Simulation summary

According to HSE06+D3, AgIn3As2Se2 [P-4m2] has a calculated minimum direct energy gap of 0.61 eV, a calculated band gap with SOC of 0.51 eV, a mass density of 5.81 g/cm3 and an energy relative to the most stable decomposition products of 11 meV atom⁻¹.
At the r2SCAN level, Na2Sn(SO4)2 [R-3m] shows a mass density of 3.73 g/cm3, an energy relative to the most stable decomposition products of 61 meV atom⁻¹ and a cohesive energy of 4.33 eV per atom.
At the HSE06 level, ZnBa2N2 [I4/mmm, No. 139] shows a formation energy per atom of -0.42 eV per atom.
At the r2SCAN level, Sc6AsS5 [C2/m, No. 12] shows a cell volume per atom of 18.1 Å^3/atom.